DFT-HSE06 run on LaFe2Ga2 (space group I4/mmm, no. 139) finished: magnetization M = 1.18 Bohr magnetons per atom
WC run on FePt2Cd (space group P4/mmm, no. 123) finished: magnetization M = 0.92 Bohr magnetons per atom
DFT-PBEsol run on VRhCo4 (space group F-43m) (remark: doubtful) finished: magnetization M = 0.92 Bohr magnetons per atom
DFT-r2SCAN run on CoAlGe (space group P4/nmm) finished: magnetization M = 0.19 Bohr magnetons per atom